TiCo2 in I41/amd, #141
functional: DFT (PBEsol)
net moment: 0.04 μB per atom